Computed values

| Crystal | Symmetry | Functional | Average electron effective mass [mₑ] |
|---|---|---|---|
| BaGeF6 | Fm-3m | LDA | 0.66 |